At the WC level, ScInO3 [P63/mmc] (remark: doubtful: it includes the strain energy of another functional's geometry) shows a formation energy of -2.56 eV per atom.
At the RPA@r2SCAN level, monoclinic Cu5Ge [C2/m] shows a formation energy of -0.01 eV per atom.
At the vdW-DF2 level, tetragonal LuMn2Si2 [I4/mmm] (remark: doubtful: it includes the strain energy of another functional's geometry) shows a formation energy of -0.40 eV per atom.
At the LDA level, cadmoselite (CdSe) shows a formation energy of -0.54 eV per atom. Experimentally, CdSe (P63mc) has a formation enthalpy of -32.6 kcal/mol, or -0.707 eV/atom (300 K).
At the PBEsol level, tetragonal Sr2ScPt4Ga3 [P-4m2] shows a formation energy of -0.89 eV per atom.
According to vdW-DF, monoclinic CAsF5N2OSe2 [P2_1/c] has a formation energy of -0.90 eV per atom.
According to r²SCAN, tetragonal BaZnBiSb [I4/mmm] has a formation energy of -0.71 eV per atom.
According to PBEsol, sodalite-type Sr4Al6O12Te has a formation energy of -2.94 eV per atom.
According to PBEsol, tetragonal FePt12In3 [P4/mmm] has a formation energy of -0.32 eV per atom.
At the PBEsol level, trigonal YSc2S3 [P-3m1] shows a formation energy of -2.03 eV per atom.
At the LDA level, monoclinic YLuZn2P2O2 [P2/m] (remark: doubtful: it includes the strain energy of another functional's geometry) shows a formation energy of -2.01 eV per atom.
According to optPBE-vdW, La3O [P6322] has a formation energy of -1.45 eV per atom.